Computed values

Q: What does LDA give for ordered MoS₁.₅Te₀.₅ (space group Imm2, No. 44)?
A: The cell volume per atom is 19.2 Å3/atom.

Task: estimate the PBEsol result for beta-Mg₃As₂.
Answer: density ρ 3.521 g/cc, ⟨d_NN⟩ 2.665 Å, lattice parameter along the a axis 4.262 Å, c-axis length 6.680 Å and average As-site bond length (7 nearest neighbors) 2.753 Å
When Mg3As2 (P-3m1) is measured, a = 4.26, c = 6.738 Å (hexagonal high-temperature modification). When Mg3As2 (phase not stated) is measured, the density is 3.148 g/cm³ (298 K).